Within r²SCAN+rVV10, CN adsorbed on hydroxylated α-Al2O3(0001), with 15.3 bridging OH per nm² (coverage 0.73 per nm², intact) is found to have a net Bader charge on the adsorbate of -0.34 e, a vacuum level shift on adsorption of 0.83 eV and a magnitude of the adsorbate's Hirshfeld spin moment of 0.60 μB.
Bᵢ in α-quartz SiO₂ [P3₂21] (q = +1, point group C1) was studied in HSE06 at r²SCAN's lattice (remark: the structure may be metastable in r2SCAN), where its mean distance from B to 2 O neighbours (for the defect's B) equals 1.305 Å.
a Si₂Ge≡Si• centre near the HfO₂/SiO₂/Si₀.₇₅Ge₀.₂₅(001) interface, Si₀.₇₅Ge₀.₂₅ pseudomorphically strained to Si (0.4 Å into the Si0.75Ge0.25 from interface 1, the upper (001) face of Si0.75Ge0.25 against SiO2, total charge 0, reaction: Si• + H2 → Si-H + H) was studied in r²SCAN+rVV10 + transition-state theory with a kT/h prefactor (remark: one path at one site in one model; the released atom ends up bonded, not free; a higher saddle may be missing; the same calculation in HSE06 missed its lab check), where its log10 of the zero-point-corrected forward rate per second (at 125 °C) equals -2.5 and its log10 of the zero-point-corrected forward rate per second (at 400 °C) equals 4.0.
the gas-phase reaction Nb((CH3)3CN)(N(CH3)2)3 → NbH((CH3)3CN)(N(CH3)2)2 + CH3NCH2 was studied in optB88-vdW//PBE0-D3(BJ) (remark: not checked against measurements), where its reaction enthalpy at 298 K equals 174.2 kJ/mol.
the reaction Ru(acac)2(CO)2* → Ru(CH3C(O)CHC(CH2)O)(acac)(CO)2* + H* on Ru(0001) precovered with 7.5 H per nm² (1.59 nm² cell, acac: acetylacetonate) was studied in RPBE//rev-vdW-DF2 (remark: any barrier to entering the layer is left out), where its energy of the transition state relative to the gas-phase reactant equals 1.04 eV.
Within ωB97M-V//ωB97X-D3(BJ), the gas-phase dissociative electron attachment e⁻ + SnOCl → SnCl + O⁻ (remark: not checked against measurements) is found to have a thermochemical threshold energy at 0 K of 1.90 eV.
Within PBEsol on r²SCAN geometries, Ga_i in a-SiCN:H ([H] = 39 at.%) (in charge state +3, EF = (E_VBM + E_CBM)/2, averaged over the most favourable site per cell) (remark: not checked against measurements; the glass is a bond-switching model; the glass settled further in some cells) is found to have a solution energy (against bulk Ga) of 5.85 eV and a solution energy (against a free Ga atom) of 2.79 eV.
Within r2SCAN meta-GGA, an additional ruthenium atom in the amorphous TiB₂ matrix (optimized from starting points in the largest free-volume pockets, avg. over sites) (remark: not checked against measurements; a learned potential made the glass; the glass settled further at some sites) is found to have a solution energy (against bulk Ru) of -1.06 eV.
the reaction in water with HF and SiF₃(OB(OH)₂) as reactants and SiF₄ and B(OH)₃ as products (1 M undissociated species in pure water, implicit solvent only) was studied in DLPNO-CCSD(T)/CBS//B3LYP-D4 plus ωB97M-V/SMD solvation (remark: ωB97M-V favors borates' fluorination far too much, to judge by measurements; the continuum hydrates HF too weakly), where its Gibbs energy of reaction at 25 °C equals -27.9 kJ/mol.
Within RPBE//rev-vdW-DF2, cyclo[C(CH₂CH₃)(SiCl₂)CHCHCHCH]* to cyclo[C(CH₂CH₃)(SiCl)CHCHCHCH]* + Cl* over Ru/Si-terminated CsCl-type RuSi(110) is found to have an activation barrier from the adsorbed reactant of 0.64 eV.
The reaction OH* + BuSH → SBu* + H2O (BuSH = butanethiol) on wurtzite CoO(0001) with 5.7 bridging OH per nm² (a model of native cobalt oxide) (cell footprint 1.40 nm², gas pressure set to 10 Pa) was studied in transition-state theory on rev-vdW-DF2//r²SCAN+rVV10 (remark: not checked against measurements; this method nearly closes the oxide's gap), where its Arrhenius activation energy of desorption of the gaseous product (250 °C) equals 0.48 eV and its log10 of the rate constant of desorption of the gaseous product in s⁻¹ (250 °C) equals 11.4.
Within r²SCAN + T-matrix and Boltzmann transport, Mo_Si in 4H-SiC (4H phase, silicon k position, q = +2, 1×10²⁶ defects/m³, no scattering by free electrons or holes) (remark: this method missed its lab check on dopants that give free carriers; the defect's scattering is probably a little low) is found to have a mean phonon-defect scattering rate (2 THz) of 0.77 ns⁻¹, a mean phonon-defect scattering rate (3 THz) of 5.7 ns⁻¹, a mean phonon-defect scattering rate (4 THz) of 47 ns⁻¹, a mean phonon-defect scattering rate (6 THz) of 310 ns⁻¹, a mean phonon-defect scattering rate (8 THz) of 110 ns⁻¹ and a mean phonon-defect scattering rate (12 THz) of 92 ns⁻¹.
A Ga atom (bonded to 4 O; 2.23 Å from the defect) at interstitial H (charge -1; as H on metal; nearest metals Zn at 1.7 Å, Zn at 1.7 Å, Ga at 2.2 Å, In at 2.8 Å and In at 3.0 Å) in InGaZnO₄ (amorphous) was studied in r2SCAN meta-GGA (remark: such values missed their lab check; a learned potential made the glass; usually not the lowest form at this charge), where its quadrupole coupling C_Q of ⁷¹Ga equals -13.1 MHz and its field-gradient asymmetry η equals 0.76.
Si substituting for Al at the Σ3 (111)[1-10] symmetric tilt grain boundary in CsCl-type NiAl (segregant areal density 3.52 nm^-2) was studied in r2SCAN meta-GGA, where its shortest Si-Ni distance equals 2.32 Å, its shortest Si-Al distance equals 2.89 Å, its Bader charge of the Si solute equals 0.20 e and its expansion normal to the boundary, relative to the clean one equals 0.00 Å.
Within ωB97M(2)//PBE0-D3(BJ), the gas-phase reaction Zr(NEtMe)4 + H2O → Zr(NEtMe)3(OH) + HNEtMe (remark: not checked against measurements) is found to have a reaction enthalpy at 298 K of -66.7 kJ/mol.
the reaction SiF3CH3* → CH3* + SiF3* on Si-terminated tetragonal WSi2(112) was studied in harmonic transition-state theory on rev-vdW-DF2 (remark: this method missed its lab check on barriers), where its log10 of the forward rate constant in s⁻¹ (200 °C) equals -3.9, its log10 of the forward rate constant in s⁻¹ (300 °C) equals -1.2, its log10 of the forward rate constant in s⁻¹ (400 °C) equals 0.7, its log10 of the backward rate constant in s⁻¹ (300 °C, per site at unit coverages) equals -8.8 and its log10 of the reaction probability per collision from the gas (300 °C) equals -14.4.
Within RPBE//rev-vdW-DF2, Zr(CH₂)(CH₃)* → Zr(CH₃)* + CH₂* on the Si-terminated ZrSi₂(021) surface (c < a < b) (remark: the barrier may be too low, as DFT didn't follow the whole path) is found to have an activation barrier from the adsorbed reactant of 1.00 eV.
Within PBEsol on r²SCAN+rVV10 geometries, a shorted capacitor of tetragonal (P4mm) PbTiO3 (001) between Pt(001) electrodes (17 cation planes thick, ending in TiO2, fcc Pt strained to fit the film, abrupt single-domain model, with Nb in place of all the outermost cations at its top interface) (remark: not checked against measurements; a band edge may be pinned at the Fermi level) is found to have a difference between the polarities in the two interfaces' mean electron barrier (polarized up minus down) of 0.30 eV.
gaseous GeMeEt (name: ethyl(methyl)germanium) was studied in ωB97M-V without VV10//ωB97X-D3(BJ) (remark: not checked against measurements), where its mean static electronic polarizability equals 11.3 Å³.
Within harmonic transition-state theory on r²SCAN+rVV10//rev-vdW-DF2, the reaction Al(acac)(CH3)* → Al(CH3)* + acac* on Al-terminated RuAl(100) (acac: acetylacetonate) (remark: the same calculation in rev-vdW-DF2 missed its lab check on barriers) is found to have a log10 of the forward rate constant in s⁻¹ (200 °C) of -11.6, a log10 of the forward rate constant in s⁻¹ (300 °C) of -7.1, a log10 of the forward rate constant in s⁻¹ (400 °C) of -3.9 and a log10 of the backward rate constant in s⁻¹ (300 °C, per site at unit coverages) of 13.1.
Within r²SCAN on rescaled PBEsol geometries, a free-standing 2.94 nm thick (111) film of Pt [Fm-3m] (13 ML, T = 300 K, I ∥ [1-21]) (remark: not checked against measurements) is found to have a ballistic conductance per width (Fermi level shifted by -0.2 eV) of 67.9 G₀/nm, a ballistic conductance per width (Fermi level shifted by -0.1 eV) of 69.9 G₀/nm, a ballistic conductance per width (Fermi level shifted by +0.1 eV) of 55.4 G₀/nm and a ballistic conductance per width (Fermi level shifted by +0.2 eV) of 47.6 G₀/nm.
Within r²SCAN+rVV10, Br-covered Au(100) at a coverage of 17.8 Br atoms/nm², starting from the clean surface (surface area of 1.34 nm² per cell) (remark: a rebuilt layer, which a real surface needn't reach) is found to have a number of broken back bonds in the cell of 54.
The reaction PH3(g) + H* → PH2* + H2(g) (exchange with a surface group; the two bonds swap partners) at a surface Si atom on H-covered Si(001)-2×1, strained by +3.0% in its plane (2.51 nm² cell) was studied in HSE06-D3(BJ)//r²SCAN+rVV10 (remark: not checked against measurements), where its adsorption energy before reaction (negative if bound) equals -0.35 eV, its reaction energy (from the separated reactants to the separated products) equals -0.34 eV, its reaction energy (from the separated reactants to the adsorbed products, before desorption) equals -0.39 eV and its desorption energy of the gaseous product equals 0.06 eV.
intermetallic RhAl [Pm-3m] (stoichiometric composition) was studied in r²SCAN + transition-state theory with r²SCAN vibrations (remark: this method missed its lab check on diffusion in compounds; a lower path may exist), where its Arrhenius activation energy at 300 °C of the net-transport (not tracer) diffusivity of Al equals 3.05 eV, its log10 of the net-transport (not tracer) diffusivity of Al in cm²/s at 100 °C equals -43.6, its log10 of the net-transport (not tracer) diffusivity of Al in cm²/s at 300 °C equals -29.2, its log10 of the net-transport (not tracer) diffusivity of Al in cm²/s at 400 °C equals -25.2, its prefactor of the net-transport (not tracer) diffusivity of Al equals 0.004 cm²/s and its activation volume of the net-transport (not tracer) diffusivity of Al equals 1.12 atomic volumes.